First-principles data

Sn4Ba3Ge2 (C2/m) by r2SCAN -> second-order elastic constant C11 83.8 GPa, second-order elastic constant C12 11.0 GPa, second-order elastic constant C13 20.5 GPa, second-order elastic constant C22 77.7 GPa, second-order elastic constant C23 39.4 GPa, second-order elastic constant C33 61.2 GPa